Calculated properties

| crystal | theory | energy released on binding CF4 [kJ/mol] | energy released on binding NF3 [kJ/mol] | diameter of the largest included sphere (Di) [Å] | pore-limiting diameter (PLD) [Å] |
|---|---|---|---|---|---|
| dabco-pillared Cu2 bis(acetylenedicarboxylate) framework | PBE-D4 | 19.9 | 17.0 | 6.89 | 5.8 |